First-principles data

When a (100) slab of KS₂Sb (space group No. 14) is calculated with r2SCAN+rVV10, the surface energy γ is 0.27 J/m2.

When a (100) slab of indium tin sulfide In₂Sn₃S₇ (space group No. 11) is calculated with r2SCAN+rVV10, the surface energy γ is 0.40 J/m2.

We ran r²SCAN on a (111) slab of KLiO₄S (space group No. 33) and found that its surface energy γ is 0.40 J/m2.

When a (107) slab of Sr₃Cu₄Zn₄ intermetallic (space group No. 71) is calculated with r²SCAN, the surface energy γ is 0.76 J/m2.

When the (110) surface of Au2S (space group Pn-3m) is calculated with r²SCAN, the surface energy γ is 0.47 J/m2.

When a (21-30) slab of cadmium zinc oxide CdZn₇O₈ (space group No. 156) is calculated with r²SCAN, the surface energy γ is 1.08 J/m2.

We ran r²SCAN on a (013) slab of gold tin sulfide Au₈SnS₆ (space group No. 33) and found that its surface energy γ is 0.26 J/m2.

When a (11-2) slab of magnesium gallium fluoride MgGaF₅ (space group No. 2) is calculated with r²SCAN (remark: perhaps lowered by a distortion), the surface energy γ is 0.53 J/m2.

When a (11-26) slab of cadmium zinc telluride Cd₄ZnTe₅ (space group No. 160) is calculated with r2SCAN+rVV10, the surface energy γ is 0.51 J/m2.

We ran r²SCAN on a (102) slab of SrCaZn intermetallic (space group No. 62) and found that its surface energy γ is 0.51 J/m2.

We ran r²SCAN on a (02-21) slab of BiFeO₆SrTi (space group No. 146) and found that its surface energy γ is 1.10 J/m2.

When the (30-31) surface of YCo3Ni2 (space group P6/mmm) is calculated with r²SCAN, the surface energy γ is 2.05 J/m2.

We ran r²SCAN on a (110) slab of LiPt₇ intermetallic (space group No. 225) and found that its surface energy γ is 1.95 J/m2.

We ran r2SCAN+rVV10 on a (110) slab of chalcopyrite GeMgP₂ and found that its surface energy γ is 0.94 J/m2.

We ran r²SCAN on a (001) slab of Fe₁₃Ga₃ intermetallic (space group No. 38) and found that its surface energy γ is 2.07 J/m2.

When a (121) slab of manganese gallium sulfide MnGa₂S₄ (space group No. 82) is calculated with r²SCAN, the surface energy γ is 0.59 J/m2.

When a (01-1) slab of AsIn₃Te₆ (space group No. 2) is calculated with r2SCAN+rVV10 (remark: perhaps lowered by a distortion), the surface energy γ is 0.21 J/m2.

When a (001) slab of Cs₂SSe₂Si (space group No. 12) is calculated with r2SCAN+rVV10, the surface energy γ is 0.25 J/m2.

We ran r²SCAN on a (100) slab of Co₂RuGa intermetallic (space group No. 225) and found that its surface energy γ is 2.14 J/m2.

We ran r²SCAN on a (110) slab of orthorhombic Cu₈S₆Si and found that its surface energy γ is 0.32 J/m2.

We ran r²SCAN on a (101) slab of Sc₂PdAl intermetallic (space group No. 123) and found that its surface energy γ is 1.52 J/m2.

When a (100) slab of calcium yttrium titanium oxide Ca₃YTi₄O₁₂ (space group No. 6) is calculated with r2SCAN+rVV10, the surface energy γ is 1.55 J/m2.

When the (101) surface of CdZnGe2P4 (space group I-4) is calculated with r²SCAN, the surface energy γ is 0.79 J/m2.

When a (110) slab of double perovskite Ba₂CaO₆Te is calculated with r²SCAN, the surface energy γ is 1.24 J/m2.

We ran r²SCAN on the (20-25) surface of CoTiO3 (space group R-3) and found that its surface energy γ is 1.12 J/m2.

We ran r²SCAN on the (001) surface of CaTe2O5 (space group P21/c) (remark: perhaps lowered by a distortion) and found that its surface energy γ is 0.44 J/m2.

We ran r2SCAN+rVV10 on the (001) surface of Ba3Cd2Bi2Sb2 (space group C2/m) and found that its surface energy γ is 0.62 J/m2.

When a (310) slab of quadruple perovskite Cu₃O₁₂Ru₄Sr is calculated with r²SCAN, the surface energy γ is 1.50 J/m2.

When a (230) slab of mercury zinc selenide HgZn₃Se₄ (space group No. 31) is calculated with r2SCAN+rVV10, the surface energy γ is 0.43 J/m2.

When a (011) slab of lithium yttrium sulfide Li₅YS₄ (space group No. 71) is calculated with r²SCAN, the surface energy γ is 0.34 J/m2.

When the (100) surface of Nd3Rh3Si (space group C2/m) is calculated with r²SCAN, the surface energy γ is 1.05 J/m2.

We ran r²SCAN on the (010) surface of Sc4TaN5 (space group Immm) and found that its surface energy γ is 1.44 J/m2.